Calculated properties

Ni3Fr2Te4 [#69]
functional: r2SCAN+rVV10
formation enthalpy: -0.53 eV/atom

Mo5Al2 [#166]
functional: LDA
DOS near E_F (about ±0.4 eV): 0.830 states/eV per atom

Al2PtCo [#123]
functional: BLYP
remark: doubtful: the cell and its end members may not have kept one structure
mixing energy relative to CoAl and PtAl in the Pm-3m structure: 23.04 meV per atom

SnSrTeO6 [#149]
functional: MACE-MPA-0+D3(BJ) (machine-learned potential)
Voigt–Reuss–Hill shear modulus: 43.20 GPa
modulus of elasticity (Hill average): 111.5 GPa
C11: 207.4 GPa
C12: 97.27 GPa
C13: 45.29 GPa
C33: 94.70 GPa

V3Ti4C3N4 [#160], Sn at the Ti position (Sn_Ti) (site 1 of 4), 8.33% Sn
functional: r2SCAN+SOC
remark: doubtful: the cells may differ in a second way, such as a distortion that only some of them made, so their differences needn't come from the stated change
DOS near E_F (about ±0.4 eV): 0.440 states/eV per atom

NaO [#71], (010)-oriented surface, 19.4 Å film
functional: CHGNet 0.3.0 (machine-learned potential)
surface energy σ: 0.33 J m-2

Ga4AgSr2Ge3 [#21], In at the Ga position (In_Ga) (site 2 of 3), 1 in 12
functional: optB88-vdW
remark: doubtful: it includes the strain energy of another functional's geometry
substitutional energy: 0.37 eV

rock-salt PbSe [Fm-3m], Mo substituting for Pb, 1 in 16
functional: TM
remark: doubtful: the moment doesn't fit the electron count, so bands are partly filled on this k-mesh
total magnetization of the cell: 3 μB
largest single-site spin moment (m_max): 2.335 μB

Cu3Pt [#194], (0001)-oriented surface, 4.2 Å film
functional: BLYP
work function: 4.83 eV

Mo3W2Ta3 [#71], (100)-oriented surface, 4.8 Å film
functional: r2SCAN
mean distance to the closest neighbouring atom: 2.577 Å
slab thickness between the outermost nuclei: 2.972 Å
separation of the closest pair of atoms: 2.491 Å

defect chalcopyrite Ga2ZnSe4 [#82]
functional: r2SCAN
unit cell dimension a: 5.567 Å
lattice constant c: 10.94 Å
expt.: a = 5.496, c = 10.99 Å (defect chalcopyrite, 298 K, structure uncertain)

Cu8Ge [#139]
functional: LDA
DOS near E_F (about ±0.2 eV): 0.286 states/eV per atom

Mg3Ge2 [#96], (101)-oriented surface, 9.9 Å film
functional: HSE06
remark: doubtful: it includes the strain energy of another functional's geometry
surface energy σ: 0.66 J m-2

CoLaSi3 [#107]
functional: r2SCAN
unit cell dimension a: 4.166 Å
lattice constant c: 9.634 Å

Ag4Pd5Mg [#123], (101)-oriented surface, 12.3 Å film
functional: r2SCAN
remark: doubtful
work function: 4.41 eV

Ni4Rh [#139], (110)-oriented surface, 7.2 Å film
functional: r2SCAN
net spin moment: 0.85 μ_B/atom

BiInTe2 [#160]
functional: SevenNet-0 (machine-learned potential)
volume per atom: 36.0 Å³/atom

In3Zr2Sc [#65], (100)-oriented surface, 6.6 Å film
functional: MS0
work function: 3.82 eV

ordered Sn0.0625Si0.9375 [#25], Ge at the Si position (Ge_Si) (site 2 of 11), 1 in 30
functional: r2SCAN
unit cell dimension a: 3.902 Å
unit-cell edge length b: 7.811 Å
lattice constant c: 11.03 Å
average distance from the dopant site to its 4 nearest neighbors: 2.405 Å
ΔV/V (per-atom volumes): 0.337 %

PdZrGe [#62], (010)-oriented surface, 7.9 Å film
functional: MACE-MPA-0+D3(BJ) (machine-learned potential)
surface energy σ: 2.52 J m-2

TaMoSe4, sheet
functional: r2SCAN
unit cell dimension a: 3.406 Å
unit-cell edge length b: 5.905 Å
vertical distance between the top and bottom atoms: 3.322 Å

Bi2Fe4SO8 [Pm], close pair
functional: PBEsol
remark: not the ground state
pair interaction energy (negative = attractive): -0.968 eV

GaPd6Cr [#123], Co at the Pd position (Co_Pd) (next to 4 Cr and 8 Pd), 1 in 24
functional: HSE06
remark: doubtful: the cells may be in different spin or electronic states, so their differences needn't come from the stated change
spin polarisation near the Fermi level: 13.06 %
total magnetization of the cell: 15.62 μB
largest single-site spin moment (m_max): 3.537 μB

Al2GaSc3N6 [#156], O at the N position (O_N) (site 6 of 6), 1 in 18
functional: r2SCAN
unit cell dimension a: 3.302 Å
lattice constant c: 15.99 Å
average distance from the dopant site to its 4 nearest neighbors: 2.094 Å
ΔV/V (per-atom volumes): 0.462 %

GaMnGe [#129], Li at the Ga position (Li_Ga), 1 in 8
functional: r2SCAN
DOS near E_F (about ±0.4 eV): 0.407 states/eV per atom
spin polarisation near the Fermi level: -21.11 %
total magnetization of the cell: 26.75 μB
largest single-site spin moment (m_max): 3.532 μB

GdCsTe4 [#125], (100)-oriented surface, 6.8 Å film
functional: HISS
electron affinity: 3.60 eV

MgPb4SeS4 [#87]
functional: WC
calculated band gap: 1.06 eV

ZnNi2Mo, thin (110)-oriented layer, about 7 Å thick
functional: HSE06
calculated band gap: 0.00 eV

Sn2Ca6O [#164], neutral Ca-site vacancy (V_Ca), 27-atom cell, from the pure elements
functional: HSE06
remark: doubtful: it includes the strain energy of another functional's geometry
E_form: 1.53 eV

NbAgSe3 [#63]
functional: PBEsol
wavenumber of the lowest-lying optical phonon at the Brillouin zone centre (negative if imaginary): 23.45 cm⁻¹

ZnY6Se5 [#12], (010)-oriented surface, 18.2 Å film
functional: PBEsol
calculated band gap: 0.00 eV

Nb3Fe7CoAl [P3m1]
functional: r2SCAN
remark: not the ground state
DOS near E_F (about ±0.4 eV): 0.786 states/eV per atom
spin polarisation near the Fermi level: 18.88 %
largest single-site spin moment (m_max): 2.563 μB